Computed values

With r2SCAN meta-GGA, we obtain for YScAl2N4 [R3m] (-1.6% biaxial strain in the (10-10) plane) a strain perpendicular to the (10-10) plane of 1.142 %.
With r2SCAN meta-GGA, we obtain for 3R-CuAlO2 (+1.5% (10-10) biaxial strain) a strain perpendicular to the (10-10) plane of -0.774 %.
With r2SCAN meta-GGA, we obtain for BeHg2ZnTe4 [R3m] (-1.2% (10-10) biaxial strain) a strain perpendicular to the (10-10) plane of 1.163 %.
Calculations on PtCoO2 [R-3m] (+3% (10-10) biaxial strain) with r2SCAN meta-GGA yield a strain perpendicular to the (10-10) plane of -2.253 %.